In₂F₃ (010) surface (C2/m, No. 12), 8.6 Å slab by r²SCAN → surface energy per unit area 0.31 J m-2
Pd₂RhFe₃ (100) surface (Cmmm, No. 65), 5.7 Å slab by r²SCAN (remark: doubtful: it includes the strain energy of another functional's geometry) → surface energy per unit area 2.02 J m-2
Pd₄Ti₃ (001) surface (I4/mmm, No. 139), 10.2 Å slab by PBEsol → surface energy per unit area 2.34 J m-2
MoV₃ (100) surface (Immm, No. 71), 9.0 Å slab by HSE06 (remark: doubtful: it includes the strain energy of another functional's geometry) → surface energy per unit area 3.03 J m-2
Sn₂AuPdLa (100) surface (P4/nmm, No. 129), 6.9 Å slab by HSE06 (remark: doubtful: it includes the strain energy of another functional's geometry) → surface energy per unit area 1.03 J m-2
ZrMoO4 (I41/amd), (110) surface, 5.3 Å film by MACE-MPA-0 (machine-learned potential) → surface energy per unit area 1.26 J m-2
IrB (100) surface (Cmcm, No. 63), 10.1 Å slab by HSE06 (remark: doubtful: it includes the strain energy of another functional's geometry) → surface energy per unit area 2.66 J m-2
ordered In₀.₄Al₀.₆P₀.₆Sb₀.₄ (11-20) surface (R3m, No. 160), 8.3 Å slab by LDA (VWN) (remark: doubtful: it includes the strain energy of another functional's geometry) → surface energy per unit area 0.61 J m-2
Ti4AgZn (P4/mmm), (110) surface, 6.2 Å film by SevenNet-l3i5 (machine-learned potential) → surface energy per unit area 1.35 J m-2
Ga₅Co₂Ba (100) surface (Immm, No. 71), 10.1 Å slab by r2SCAN+rVV10 → surface energy per unit area 1.34 J m-2
BaPt2In (P63/mmc), (11-20) surface, 11.6 Å film by optPBE-vdW (remark: doubtful: it includes the strain energy of another functional's geometry) → surface energy per unit area 0.85 J m-2
W₂TaTi (110) surface (F-43m, No. 216), 11.2 Å slab by EAM (force field) → surface energy per unit area 2.08 J m-2
FeCo2Ni2 (I4mm), (110) surface, 5.2 Å film by PBEsol → surface energy per unit area 2.86 J m-2
Ge4C (R-3m), (11-20) surface, 7.4 Å film by vdW-DF2 (remark: doubtful: it includes the strain energy of another functional's geometry) → surface energy per unit area 0.41 J m-2
SnGa₂Au₂ (0001) surface (P6₃/mmc, No. 194), 12.8 Å slab by r2SCAN+SOC → surface energy per unit area 0.85 J m-2
Pt2Ag3 (P42/m), (001) surface, 8.0 Å film by SevenNet-0 (machine-learned potential) → surface energy per unit area 1.13 J m-2
In₃Ni (100) surface (P4₂/mnm, No. 136), 10.1 Å slab by HSE06 (remark: doubtful: it includes the strain energy of another functional's geometry) → surface energy per unit area 0.77 J m-2
PdFe₄Hf₅ (101) surface (P4/mmm, No. 123), 6.0 Å slab by HSE06 (remark: doubtful: it includes the strain energy of another functional's geometry) → surface energy per unit area 2.78 J m-2
ordered Cs₀.₅K₀.₅CdP (11-20) surface (P-3m1, No. 164), 4.4 Å slab by LDA (remark: doubtful: it includes the strain energy of another functional's geometry) → surface energy per unit area 0.46 J m-2
Pt₂Co (001) surface (I4₁/amd, No. 141), 17.2 Å slab by r2SCAN+rVV10 (remark: doubtful: it includes the strain energy of another functional's geometry) → surface energy per unit area 2.67 J m-2
Zn₂SrF₆ (010) surface (C2/m, No. 12), 8.0 Å slab by HISS (remark: doubtful: it includes the strain energy of another functional's geometry) → surface energy per unit area 0.44 J m-2
ScYSe₂ (11-20) surface (R3m, No. 160), 3.8 Å slab by BEEF-vdW (remark: doubtful: it includes the strain energy of another functional's geometry) → surface energy per unit area 0.77 J m-2
Ag₈Y (100) surface (I4/mmm, No. 139), 8.8 Å slab by PET-OMat-S (machine-learned potential) → surface energy per unit area 0.82 J m-2
Ga₂Mg (0001) surface (P6₃/mmc, No. 194), 6.8 Å slab by PBEsol (remark: doubtful: the cells may differ in a second way, such as a distortion that only some of them made, so their differences needn't come from the stated change) → surface energy per unit area 1.33 J m-2
YSeO₃F (010) surface (P2₁/m, No. 11), 14.0 Å slab by rev-vdW-DF2 (remark: doubtful: it includes the strain energy of another functional's geometry) → surface energy per unit area 0.51 J m-2
Ga₂Au₂HfLa (11-20) surface (P-6m2, No. 187), 6.7 Å slab by r²SCAN → surface energy per unit area 1.43 J m-2
Ga₂MoTi₂ (101) surface (P4/mbm, No. 127), 12.1 Å slab by vdW-DF-cx (remark: doubtful: it includes the strain energy of another functional's geometry) → surface energy per unit area 2.36 J m-2
Al3AsSb2 (P63mc), (10-10) surface, 11.0 Å film by PBEsol → surface energy per unit area 0.54 J m-2
MgBa₂As₂ (100) surface (Cmc2₁, No. 36), 4.5 Å slab by r2SCAN+SOC (remark: doubtful: it includes the strain energy of another functional's geometry) → surface energy per unit area 0.60 J m-2
GaCo₃Fe₂ (10-10) surface (P-3m1, No. 164), 6.9 Å slab by LDA (remark: doubtful: it includes the strain energy of another functional's geometry) → surface energy per unit area 3.20 J m-2
Mo₃V₂Ta₃ (010) surface (Immm, No. 71), 9.0 Å slab by PBEsol → surface energy per unit area 2.85 J m-2
Zn₂Pd₂Zr (101) surface (P4/mbm, No. 127), 10.6 Å slab by r²SCAN (remark: doubtful: the cell, or its vacuum, may be too small for this result) → surface energy per unit area 1.55 J m-2